[r2SCAN] amorphous gallium zinc oxide with an atomic Ga:Zn ratio of 1:2, Zn atom (bonded to 4 O; 3.24 Å from the defect) at an O vacancy holding one H (charge -1; as H on metal; the missing O was bonded to 4 Zn; nearest metals Zn at 1.7 Å, Zn at 2.0 Å, Zn at 2.3 Å, Zn at 2.7 Å and Zn at 3.3 Å) (remark: not checked against measurements; a learned potential made the glass; it may ionize in a larger cell; metals trap two of the electrons, and in HSE06 such forms are almost never as stable as charge +1; includes a lasting rearrangement of the glass; without the cell's charged background, about 0.2 eV higher per unit of positive charge; with the core hole its sign may differ): initial-state Zn 1s binding-energy shift (relative to its element's mean in the defect-free film) = -0.18 eV, initial-state Zn 1s binding-energy shift (relative to the same atom without the defect) = -0.25 eV
[r2SCAN] amorphous gallium zinc oxide with an atomic Ga:Zn ratio of 2:1, Zn atom (bonded to 4 O; 3.82 Å from the defect) at an O vacancy holding one H (charge +1; as H on metal; the missing O was bonded to 2 Ga and 2 Zn; nearest metals Zn at 1.9 Å, Ga at 1.9 Å, Zn at 2.4 Å, Ga at 2.4 Å and Zn at 3.4 Å) (remark: not checked against measurements; a learned potential made the glass; without the cell's charged background, about 0.2 eV higher per unit of positive charge; with the core hole its sign may differ): initial-state Zn 1s binding-energy shift (relative to its element's mean in the defect-free film) = 0.47 eV, initial-state Zn 1s binding-energy shift (relative to the same atom without the defect) = 0.08 eV
[r2SCAN] amorphous indium zinc oxide with an atomic In:Zn ratio of 1:3, Zn atom (bonded to 4 O; to 5 O without the defect; 2.99 Å from the defect) at interstitial H (charge +1; as a hydroxyl; nearest metals Zn at 2.4 Å, In at 2.5 Å, Zn at 2.5 Å, In at 2.6 Å and Zn at 3.0 Å) (remark: not checked against measurements; a learned potential made the glass; without the cell's charged background, about 0.2 eV higher per unit of positive charge; with the core hole its sign may differ): initial-state Zn 1s binding-energy shift (relative to its element's mean in the defect-free film) = -0.07 eV, initial-state Zn 1s binding-energy shift (relative to the same atom without the defect) = -0.11 eV
[r2SCAN] non-crystalline In–Ga–Zn oxide with [In]:[Ga]:[Zn] = 1:4:1, Zn atom (bonded to 4 O; to 5 O without the defect; 3.83 Å from the defect) at an O vacancy (charge 0; the missing O was bonded to 2 Ga and 1 Zn; nearest metals Ga at 1.6 Å, Zn at 1.7 Å, Ga at 2.2 Å, Ga at 2.6 Å and In at 3.3 Å) (remark: not checked against measurements; a learned potential made the glass; with the core hole its sign may differ): initial-state Zn 1s binding-energy shift (relative to its element's mean in the defect-free film) = 0.25 eV, initial-state Zn 1s binding-energy shift (relative to the same atom without the defect) = 0.06 eV
[r2SCAN] InGaZnO4 (amorphous, low density, 5.53 g/cm³), Zn atom (bonded to 4 O; 3.42 Å from the defect) at an O vacancy with one H 2.6 Å away (charge -1; as H on metal; the missing O was bonded to 2 In and 1 Zn; the metals nearest to the vacant site are In at 1.5 Å, In at 1.9 Å, Zn at 3.3 Å, Zn at 3.4 Å and Zn at 3.5 Å) (remark: not checked against measurements; a learned potential made the glass; the structure isn't a minimum in HSE06; metals trap two of the electrons, and in HSE06 such forms are almost never as stable as charge +1; without the cell's charged background, about 0.2 eV higher per unit of positive charge; with the core hole its sign may differ): initial-state Zn 1s binding-energy shift (relative to its element's mean in the defect-free film) = 0.17 eV, initial-state Zn 1s binding-energy shift (relative to the same atom without the defect) = 0.50 eV
[r2SCAN] non-crystalline In–Ga–Zn oxide with [In]:[Ga]:[Zn] = 2:1:2, Zn atom (neighbours O at 1.92, 1.96 and 1.97 Å; H at 1.87 Å; nearest metal In at 2.96 Å; 1.87 Å from the defect) at an O vacancy holding one H (charge +1; as H on metal; the missing O was bonded to 2 In and 1 Zn; nearest metals In at 2.0 Å, Zn at 2.1 Å, In at 2.1 Å, Zn at 2.9 Å and Ga at 3.6 Å) (remark: not checked against measurements; a learned potential made the glass; without the cell's charged background, about 0.2 eV higher per unit of positive charge; with the core hole its sign may differ): initial-state Zn 1s binding-energy shift (relative to its element's mean in the defect-free film) = 0.80 eV, initial-state Zn 1s binding-energy shift (relative to the same atom without the defect) = 0.97 eV
[r2SCAN] non-crystalline In–Ga–Zn oxide with [In]:[Ga]:[Zn] = 1:3:6, Zn atom (neighbours O at 1.85, 1.90 and 1.94 Å; nearest metal Ga at 2.98 Å; 2.41 Å from the defect) at an O vacancy (charge +2; the missing O was bonded to 2 Ga and 1 Zn; nearest metals Ga at 1.6 Å, Ga at 2.0 Å, Zn at 2.4 Å, Ga at 3.3 Å and Zn at 3.3 Å) (remark: not checked against measurements; a learned potential made the glass; includes a lasting rearrangement of the glass; without the cell's charged background, about 0.2 eV higher per unit of positive charge; with the core hole its sign may differ): initial-state Zn 1s binding-energy shift (relative to its element's mean in the defect-free film) = 1.20 eV, initial-state Zn 1s binding-energy shift (relative to the same atom without the defect) = 1.34 eV
[r2SCAN] non-crystalline In–Ga–Zn oxide with [In]:[Ga]:[Zn] = 2:1:1, Zn atom (bonded to 4 O; 2.15 Å from the defect) at an O vacancy with one H 3.1 Å away (charge -1; as H on metal; the missing O was bonded to 1 Ga and 2 Zn; the metals nearest to the vacant site are Zn at 1.6 Å, Ga at 1.6 Å, Zn at 2.2 Å, Zn at 2.6 Å and In at 3.3 Å) (remark: not checked against measurements; a learned potential made the glass; the structure isn't a minimum in HSE06; it may ionize in a larger cell; metals trap two of the electrons, and in HSE06 such forms are almost never as stable as charge +1; without the cell's charged background, about 0.2 eV higher per unit of positive charge; with the core hole its sign may differ): initial-state Zn 1s binding-energy shift (relative to its element's mean in the defect-free film) = -0.01 eV, initial-state Zn 1s binding-energy shift (relative to the same atom without the defect) = -0.01 eV
[r2SCAN] amorphous Ga-Zn oxide (Ga:Zn = 1:5), Zn atom (bonded to 3 O; to 5 O without the defect; 3.62 Å from the defect) at an O vacancy (charge +2; the missing O was bonded to 2 Ga and 1 Zn; nearest metals Zn at 2.3 Å, Ga at 2.9 Å, Ga at 2.9 Å, Zn at 3.0 Å and Zn at 3.2 Å) (remark: not checked against measurements; a learned potential made the glass; includes a lasting rearrangement of the glass; without the cell's charged background, about 0.2 eV higher per unit of positive charge; with the core hole its sign may differ): initial-state Zn 1s binding-energy shift (relative to its element's mean in the defect-free film) = 0.97 eV, initial-state Zn 1s binding-energy shift (relative to the same atom without the defect) = 0.68 eV
[r2SCAN] amorphous indium zinc oxide with an atomic In:Zn ratio of 1:1, Zn atom (with a share of the trapped electrons; neighbours O at 1.95, 1.98 and 2.06 Å; nearest metal In at 2.75 Å; 2.77 Å from the defect) at interstitial H (charge -1; as a hydroxyl; nearest metals Zn at 2.4 Å, Zn at 2.5 Å, Zn at 2.8 Å, Zn at 2.8 Å and Zn at 2.8 Å) (remark: not checked against measurements; a learned potential made the glass; it may ionize in a larger cell; metals trap two of the electrons, and in HSE06 such forms are almost never as stable as charge +1; without the cell's charged background, about 0.2 eV higher per unit of positive charge; with the core hole its sign may differ): initial-state Zn 1s binding-energy shift (relative to its element's mean in the defect-free film) = 0.70 eV, initial-state Zn 1s binding-energy shift (relative to the same atom without the defect) = 0.94 eV
[r2SCAN] amorphous indium zinc oxide with an atomic In:Zn ratio of 2:1, Zn atom (bonded to 4 O; 3.16 Å from the defect) at interstitial H (charge -1; as H on metal; nearest metals In at 1.9 Å, In at 2.0 Å, Zn at 2.9 Å, In at 3.1 Å and In at 3.1 Å) (remark: not checked against measurements; a learned potential made the glass; usually not the lowest form at this charge; without the cell's charged background, about 0.2 eV higher per unit of positive charge; with the core hole its sign may differ): initial-state Zn 1s binding-energy shift (relative to its element's mean in the defect-free film) = -0.07 eV, initial-state Zn 1s binding-energy shift (relative to the same atom without the defect) = -0.19 eV
[r2SCAN] non-crystalline In–Ga–Zn oxide with [In]:[Ga]:[Zn] = 2:1:3, Zn atom (bonded to 4 O; 3.84 Å from the defect) at an O vacancy holding one H (charge -1; as H on metal; the missing O was bonded to 3 In and 1 Zn; nearest metals In at 2.0 Å, In at 2.1 Å, Zn at 2.4 Å, Zn at 3.2 Å and Zn at 3.2 Å) (remark: not checked against measurements; a learned potential made the glass; it may ionize in a larger cell; metals trap two of the electrons, and in HSE06 such forms are almost never as stable as charge +1; includes a lasting rearrangement of the glass; without the cell's charged background, about 0.2 eV higher per unit of positive charge; with the core hole its sign may differ): initial-state Zn 1s binding-energy shift (relative to its element's mean in the defect-free film) = -0.27 eV, initial-state Zn 1s binding-energy shift (relative to the same atom without the defect) = -0.09 eV
[r2SCAN] amorphous In-Zn oxide (In:Zn = 1:2), Zn atom (bonded to 4 O; 3.45 Å from the defect) at an O vacancy with one H 2.9 Å away (charge -1; as H on metal; the missing O was bonded to 1 In and 3 Zn; the metals nearest to the vacant site are Zn at 1.5 Å, Zn at 1.6 Å, Zn at 1.9 Å, In at 2.7 Å and In at 2.9 Å) (remark: not checked against measurements; a learned potential made the glass; metals trap two of the electrons, and in HSE06 such forms are almost never as stable as charge +1; without the cell's charged background, about 0.2 eV higher per unit of positive charge; with the core hole its sign may differ): initial-state Zn 1s binding-energy shift (relative to its element's mean in the defect-free film) = -0.01 eV, initial-state Zn 1s binding-energy shift (relative to the same atom without the defect) = 0.15 eV
[r2SCAN] amorphous In-Ga-Zn oxide (In:Ga:Zn = 1:1:2), Zn atom (bonded to 4 O; 3.95 Å from the defect) at an O vacancy holding one H (charge +1; as H on metal; the missing O was bonded to 1 In, 1 Ga and 2 Zn; nearest metals Ga at 1.8 Å, Zn at 2.2 Å, In at 2.5 Å, Zn at 2.9 Å and Ga at 3.2 Å) (remark: not checked against measurements; a learned potential made the glass; without the cell's charged background, about 0.2 eV higher per unit of positive charge; with the core hole its sign may differ): initial-state Zn 1s binding-energy shift (relative to its element's mean in the defect-free film) = -0.06 eV, initial-state Zn 1s binding-energy shift (relative to the same atom without the defect) = -0.02 eV
[r2SCAN] amorphous In-Ga-Zn oxide (In:Ga:Zn = 3:2:1), Zn atom (neighbours O at 1.95, 1.98, 2.16 and 2.28 Å; H at 1.77 Å; nearest metal In at 3.10 Å; 1.77 Å from the defect) at interstitial H (charge -1; as H on metal; nearest metals Zn at 1.8 Å, In at 1.8 Å, In at 2.7 Å, Zn at 3.3 Å and Zn at 3.3 Å) (remark: not checked against measurements; a learned potential made the glass; usually not the lowest form at this charge; without the cell's charged background, about 0.2 eV higher per unit of positive charge; with the core hole its sign may differ): initial-state Zn 1s binding-energy shift (relative to its element's mean in the defect-free film) = 0.08 eV, initial-state Zn 1s binding-energy shift (relative to the same atom without the defect) = -0.10 eV
[r2SCAN] amorphous indium zinc oxide with an atomic In:Zn ratio of 1:5, Zn atom (neighbours O at 1.92, 1.94 and 1.95 Å; H at 1.71 Å; nearest metal Zn at 2.92 Å; 1.71 Å from the defect) at interstitial H (charge -1; as H on metal; nearest metals Zn at 1.7 Å, Zn at 1.7 Å, Zn at 1.7 Å, Zn at 3.3 Å and Zn at 3.4 Å) (remark: not checked against measurements; a learned potential made the glass; usually not the lowest form at this charge; without the cell's charged background, about 0.2 eV higher per unit of positive charge; with the core hole its sign may differ): initial-state Zn 1s binding-energy shift (relative to its element's mean in the defect-free film) = 0.01 eV, initial-state Zn 1s binding-energy shift (relative to the same atom without the defect) = -0.18 eV